TaN (space group #187), P diffusing interstitially, ground state P on an N site with that N atom ejected, highest saddle for diffusion in the (001) plane, P coordinated by 3 N and 3 Ta | DFT-r2SCAN | nearest P–N separation: 1.83 angstrom | nearest P–Ta separation: 2.23 angstrom | d(P–nearest ideal N site): 1.55 angstrom | jump length λ of the phosphorus atom: 1.37 angstrom